First-principles data

According to HSE06, the point defect V_Al^{0} in Al4Ni3Pt (space group I4/mmm) (32-atom cell, from the pure elements) (remark: doubtful: it includes the strain energy of another functional's geometry) has a formation energy of 2.56 eV.
At the r2SCAN level, the point defect C_Mo^{0} (site 1 of 2) in MoTiSiC3 (space group P3m1) (48-atom cell, from the pure elements) shows a formation energy of 1.55 eV.
According to LDA, a neutral Mo vacancy (site 3 of 4) in Mo4SSe2Te5 (space group Cm) (24-atom cell, from the pure elements) (remark: doubtful: it includes the strain energy of another functional's geometry) has a formation energy of 3.75 eV.
At the mBEEF level, the point defect V_Tl^{0} (site 2 of 2) in InTl2RbBr4 (space group P2/m) (32-atom cell, from the pure elements) (remark: doubtful: it includes the strain energy of another functional's geometry) shows a formation energy of 1.61 eV.
According to PBEsol, the point defect V_La^{0} (14-fold site) in Cu2Pt2La3Ge4 (space group Immm) (33-atom cell, from the pure elements) has a formation energy of 4.21 eV.
According to HSE06, the point defect V_O^{0} (2-fold site) in Hg2Sb2O7 pyrochlore (44-atom cell, from the pure elements) has a formation energy of 3.33 eV.
According to SevenNet-0 (machine-learned potential), the point defect Br_Sb^{0} in La5Sb3Br (space group P6_3/mcm) (36-atom cell, from the pure elements) has a formation energy of 0.22 eV.
At the PET-OMat-S (machine-learned potential) level, the point defect V_Fe^{0} (site 3 of 3) in Fe2Ge3 (space group P-4c2) (40-atom cell, Ge-rich) (remark: doubtful) shows a formation energy of 0.89 eV.
At the PBEsol level, the point defect v_Si^{0} in V2CSi (space group P6_3/mmc) (32-atom cell, from the pure elements) shows a formation energy of 1.91 eV.
At the r²SCAN+rVV10 level, a neutral Co vacancy (next to 11 Co and 1 V) in VCo8 (space group I4/mmm) (27-atom cell, V-rich) (remark: doubtful) shows a formation energy of 1.86 eV.
According to SevenNet-0 (machine-learned potential), a neutral Zr vacancy (site 1 of 2) in ZrS2 (space group C2/m) (36-atom cell, S-rich) has a formation energy of 2.38 eV.
At the WC level, a neutral Al-on-Ti antisite in TiMoAuAl (space group Pmmm) (32-atom cell, from the pure elements) (remark: doubtful: it includes the strain energy of another functional's geometry) shows a formation energy of 0.40 eV.
At the r²SCAN+D4+SOC level, the point defect V_K^{0} in ZnK2Te2 (space group C2/c) (30-atom cell, from the pure elements) (remark: doubtful: it includes the strain energy of another functional's geometry) shows a formation energy of 3.04 eV.
According to r2SCAN, the point defect V_Ag^{0} in AgCsSe4 (space group P2_12_12_1) (24-atom cell, from the pure elements) has a formation energy of 1.03 eV.
At the PBEsol level, the point defect Sc_Rh^{0} in Ga3PdRh2Sc3 (space group P31m) (27-atom cell, from the pure elements) shows a formation energy of 2.32 eV.
At the WC level, the point defect V_Y^{0} (site 2 of 2) in Al2CuPd2Y3Mg (space group Amm2) (36-atom cell, from the pure elements) (remark: doubtful: it includes the strain energy of another functional's geometry) shows a formation energy of 3.42 eV.